NaCl-type SrO(001) slab, 15.6 Å slab / PBEsol (remark: doubtful: it includes the strain energy of another functional's geometry) / surface energy: 0.61 J/m2
HgZnS2 (P63mc), (10-10) surface, 6.8 Å film / PET-OMat-S (machine-learned potential) / surface energy: 0.24 J/m2
CoFe(010) slab (Amm2), 6.0 Å slab / PBE / surface energy: 2.29 J/m2
bcc Au(111) slab, 3.7 Å slab / EAM (force field) (remark: doubtful) / surface energy: 1.21 J/m2; vs experiment: Au (fcc, Fm-3m): mean surface energy = 1.4 J/m² (solid surface tension)